Simulation summary

Compound & Symmetry & Case & Functional & net magnetization [μB/atom] \\
\hline
TaVIr2O8 & Immm & +1% biaxial strain in the (001) plane, other dimensions held & PBEsol & 0.08 \\
Cr2O & P-3m1 & on the lattice of V2O & HSE06 & 1.43 \\
MnFeZn4 & P4/mmm & -0.8% uniaxial strain along [100] & HSE06 & 1.17 \\
Rb2NiBr5 & I4mm & on the lattice of Cs2NiBr5 & PBE0 & 0.12 \\